Calculated properties

Compound & Symmetry & Case & Theory & Remark & Result \\
\hline
CoNiSi2 & Pmn21 & - & MACE-MPA-0 (machine-learned potential) & - & volume 12 Å³/atom \\
GaInO$_{3}$ & R3c, No. 161 & +4.5% strain along [0001], no Poisson relaxation & DFT-PBEsol & without LO-TO splitting & highest zone-center phonon 594 cm-1 \\
NaCl-type ZnS & - & - & DFT-PBE & doubtful: it includes the strain energy of another functional's geometry & energy relative to the P63mc structure 319.0 meV/atom \\
Sn$_{2}$GeSiO$_{8}$ & I$\bar{4}$, No. 82 & - & DFT-PBE & - & lattice constant a 4.791 Å; lattice constant c 10.95 Å; density 6.159 g/cm³; mean distance to the nearest neighbour 1.798 Å \\
ZrHf$_{3}$CN$_{3}$ & R3m, No. 160 & +1% strain along [0001], no Poisson relaxation & DFT-PBEsol & - & density of states within about 0.2 eV of the Fermi level 0.292 states/eV per atom \\
AlB$_{2}$As$_{3}$ & Fmm2, No. 42 & - & DFT (LDA) & - & formation energy 0.5 eV/atom \\
Ti$_{2}$NbHfSi$_{4}$ & Pmmm, No. 47 & -2% equibiaxial strain in (001) & DFT-PBEsol & - & lattice constant a 3.546 Å; lattice constant b 4.354 Å; lattice constant c 7.723 Å; density 6.677 g/cm³; mean distance to the nearest neighbour 2.593 Å; shortest distance from Si to its first shell of neighbours 2.556 Å \\
Al$_{2}$GaLaO$_{6}$ & R3, No. 146 & - & MACE-MPA-0+D3(BJ) (machine-learned potential) & without LO-TO splitting & highest zone-center phonon 735 cm-1 \\